First-principles data

When Ca on Al's site next to Ga on Al's site in wurtzite AlN in P63mc (charge 0, spin 1/2, about C1 symmetry, nucleus: N with 3 Al at 1.88 to 1.90 Å and 1 Ga at 1.91 Å, 2.85 Å from the atom with the most spin) is calculated with HSE06 hybrid DFT, the isotropic ¹⁴N hfcc is 3.56 MHz, the axial part b of the ¹⁴N hyperfine interaction (A∥ = a<sub>iso</sub> + 2b) is 3.58 MHz, the ¹⁴N nuclear quadrupole coupling constant is 1.25 MHz, the quadrupole asymmetry parameter is 0.03, the N↑ − N↓ in the atom's Voronoi cell is 0.062 electrons and the s-orbital spin population in the atom's PAW sphere is 0.002 electrons.